First-principles data

PBEsol on HSE06 geometries predicts that the (Sc_Si + Ti_Si) complex in 4H-SiC (P6_3mc, #186) (4H polytype, charge 0, spin 1/2, on the quasi-cubic site of Si and the quasi-cubic site of Si, about C1 symmetry, nucleus: Si with 4 C at 1.86 to 1.88 Å, 1.86 Å from the atom with the most spin, mean of 2 alike) (remark: the isotropic part lacks core polarization) has a ²⁹Si Fermi contact term of 14.5 MHz and an A_dip(²⁹Si) (A∥ = A_iso + 2A_dip) of 0.31 MHz.
PBEsol on HSE06 geometries gives the point defect Au_Si in zincblende SiGe (an ordered alloy, charge 0, spin 1/2, about Cs symmetry, nucleus: Si with 4 Ge at 2.39 to 2.40 Å, 4.64 Å from the atom with the most spin, mean of 2 alike) (remark: not the lowest state that a search found; the ground state is unsure; sensitive to the k-mesh; rough, as it's sensitive to the k-mesh; the isotropic part lacks core polarization) a ²⁹Si Fermi contact term of -10.2 MHz and an A_dip(²⁹Si) (A∥ = A_iso + 2A_dip) of -2.25 MHz.
HSE06 predicts that the point defect Re_i in Si-I (charge 0, spin 1/2, about D2 symmetry, nucleus: Si with 4 Si at 2.35 to 2.39 Å and 1 Re at 2.72 Å, 2.72 Å from the atom with the most spin, mean of 2 alike, the higher in axial coupling's size of 2 such) (remark: rough, as it's sensitive to the k-mesh; the isotropic part lacks core polarization) has a ²⁹Si Fermi contact term of 21.7 MHz and an A_dip(²⁹Si) (A∥ = A_iso + 2A_dip) of -0.94 MHz.
DD-PBE0 on HSE06 geometries gives the (As_Si + Hf_Si) complex in quartz (SiO2) (P3_221, #154) (charge 0, spin 1/2, about C1 symmetry, nucleus: Si with 4 O at 1.61 to 1.62 Å, 3.11 Å from the atom with the most spin) (remark: this charge is never the stable one; the isotropic part lacks core polarization) a ²⁹Si Fermi contact term of -15.4 MHz and an A_dip(²⁹Si) (A∥ = A_iso + 2A_dip) of -2.79 MHz.
DD-PBE0 on HSE06 geometries gives the (Al_Si + Hf_Si) complex in beta-Si3N4 (charge 0, spin 1/2, about Cs symmetry, nucleus: Si with 4 N at 1.73 to 1.75 Å, 3.26 Å from the atom with the most spin, mean of 2 alike) (remark: the isotropic part lacks core polarization) a ²⁹Si Fermi contact term of 4.42 MHz and an A_dip(²⁹Si) (A∥ = A_iso + 2A_dip) of -0.49 MHz.